WC gives Tl4HClBr2 [P2/m] a computed E_gap of 1.16 eV.
r2SCAN+rVV10 gives TiV2Mo [Immm] a mean density of states in a window of roughly ±0.2 eV centred on E_F of 1.285 states/eV per atom and an average band velocity magnitude at E_F of 3.093 10⁵ m/s.
PBEsol gives MoRu6Co3 [P3m1] (biaxially strained by +3% in the (10-10) plane) a total magnetic moment per atom of 0.41 μB per atom.
LDA gives CrNi6Pb [P4/mmm] (remark: doubtful: it includes the strain energy of another functional's geometry) a formation energy from the elements of 0.06 eV/atom.
PET-OMAD-S (machine-learned potential) predicts that YPd2Zn [P63/mmc] has a compression modulus of 107 GPa.
r2SCAN predicts that Cd4ZnSTeSe3 [C2] (ε_[010] = +2.4%, uniaxial) has a lattice parameter a of 6.003 angstrom, a b-axis lattice constant of 31.21 angstrom, a c lattice constant of 6.010 angstrom, a theoretical density of 5.377 g/cm^3, a mean nearest-neighbour distance of 2.594 angstrom and a smallest first-neighbour distance of cadmium of 2.562 angstrom.
HSE06 predicts that Pd2CuIn [P4/mmm] has a second-order elastic constant C13 of 120.0 GPa, a second-order elastic constant C33 of 184.0 GPa, a second-order elastic constant C44 of 74.87 GPa, a ν_H of 0.326, a polycrystalline P-wave velocity of 4.506 km s⁻¹ and an isotropic aggregate V_S of 2.288 km s⁻¹.
B1WC gives SnGeSe2 [C2/m] ([0001] axis strained by +2%, remaining dimensions unchanged) a computed minimum direct band gap of 0.563 eV.
SevenNet-0 (machine-learned potential) predicts that Hf5Ni3 [P4/mmm] has a second-order elastic constant C44 of 18.97 GPa, a ν_H of 0.422, a polycrystalline P-wave velocity of 3.535 km s⁻¹, an isotropic aggregate V_S of 1.301 km s⁻¹ and a Debye temperature derived from elastic moduli of 169.1 K.
r2SCAN gives Cu4Al [P213] (-1% biaxial strain in the (110) plane) a computed E_gap of 0.00 eV.
PBEsol predicts that Mn5Fe2Pt3 [P4/mmm] (on the lattice of Mn5Fe2Ni3) has a mean density of states in a window of roughly ±0.2 eV centred on E_F of 1.169 states/eV per atom, a spin polarization near the Fermi level of 9.29 % and a highest spin magnetic moment among all atomic sites of 3.338 μB.
r2SCAN gives HfTiRh6 [P4/mmm] a cell volume per atom of 14.5 Å³ per atom.